{"compound": "Si₃GeSn₂", "space_group": "Imm2", "system": "uniaxial strain ε = -1.5% along [010]", "method": "DFT-PBE", "density of electronic states g(E) within roughly 0.2 eV on either side of the Fermi level [states/eV per atom]": 0.073, "strain energy [meV atom⁻¹]": 1.611, "longitudinal stress in uniaxial tension (+) or compression (−) [GPa]": -1.435}
{"compound": "LiLaSnP2", "space_group": "Pmmm", "system": "on the lattice of LiLaPbP2", "method": "SCAN", "density of electronic states g(E) within roughly 0.2 eV on either side of the Fermi level [states/eV per atom]": 0.287}
{"compound": "Ni4BC", "space_group": "I422", "method": "DFT-PBEsol", "density of electronic states g(E) within roughly 0.2 eV on either side of the Fermi level [states/eV per atom]": 0.541}
{"compound": "Cu2TlSe2", "space_group": "I4/mmm", "system": "on the lattice of Ag2TlSe2", "method": "DFT-PBEsol", "density of electronic states g(E) within roughly 0.2 eV on either side of the Fermi level [states/eV per atom]": 0.637}
{"compound": "VN", "space_group": "P63mc", "method": "revPBE", "remark": "doubtful", "density of electronic states g(E) within roughly 0.2 eV on either side of the Fermi level [states/eV per atom]": 0.526, "mean carrier speed at the Fermi energy [10⁵ m/s]": 2.235}
{"compound": "NiAgIn₄", "space_group": "I422", "method": "RPBE", "density of electronic states g(E) within roughly 0.2 eV on either side of the Fermi level [states/eV per atom]": 0.497}
{"compound": "CoPd₂NiGe₄", "space_group": "Pm", "system": "uniaxial strain ε = +0.75% along [001]", "method": "DFT (LDA)", "density of electronic states g(E) within roughly 0.2 eV on either side of the Fermi level [states/eV per atom]": 0.314, "strain energy [meV atom⁻¹]": 0.337, "longitudinal stress in uniaxial tension (+) or compression (−) [GPa]": 0.954}
{"compound": "ZrVSi", "space_group": "P4/nmm", "method": "DFT (LDA)", "density of electronic states g(E) within roughly 0.2 eV on either side of the Fermi level [states/eV per atom]": 0.486}
{"compound": "Ge₂Ga₂Te₅", "space_group": "R3m", "method": "rev-vdW-DF2", "remark": "doubtful", "density of electronic states g(E) within roughly 0.2 eV on either side of the Fermi level [states/eV per atom]": 0.297}
{"compound": "SnGe", "space_group": "Cm", "method": "DFT-r2SCAN", "density of electronic states g(E) within roughly 0.2 eV on either side of the Fermi level [states/eV per atom]": 0.395}
{"compound": "Laves phase RbBi₂", "system": "cell parameters taken from CsBi₂", "method": "DFT-PBEsol", "remark": "doubtful: the k-mesh, or the interpolation on it, may be too coarse", "density of electronic states g(E) within roughly 0.2 eV on either side of the Fermi level [states/eV per atom]": 0.656}
{"compound": "Ni₄GeSi₃", "space_group": "R3", "system": "(101̄0) biaxial strain, ε∥ = -2.25%, ε⊥ = 0", "method": "DFT (LDA)", "density of electronic states g(E) within roughly 0.2 eV on either side of the Fermi level [states/eV per atom]": 0.333}